Computed values

YRh₂NiB (space group P4/mmm) ([100] axis strained uniaxially by -2%) was studied in DFT-HSE06, where its density of states within about 0.2 eV of the Fermi energy equals 0.057 states/eV per atom, its E(ε) − E(0) equals 5.122 meV atom⁻¹ and its uniaxial stress σ (positive in tension) equals -6.167 GPa.
Mg4TiAg (space group P4/mmm) was studied in TM, where its density of states within about 0.2 eV of the Fermi energy equals 0.624 states/eV per atom.